Compound  Symmetry  System  Theory  Remark  Result
In6As5Sb  Pm, No. 6  Se at the As position (site 4 of 5), 1 out of 10  DFT-r2SCAN  doubtful  substitution energy 0.0 eV
WSiGe(010)  Pmmn, No. 59  8.1 Å thick  DFT-PBEsol  -  work function 4.5 eV
HfZrSe2S2  -  nanosheet  DFT-PBEsol  -  ionization potential 5.7 eV
Pb3Cd2Te5  C2/m  (100) surface, 12.8 Å film  DFT-PBEsol  -  mean distance to the nearest neighbour 2.909 Å; distance between the film's outermost nuclei 11.94 Å; shortest distance between two atoms 2.731 Å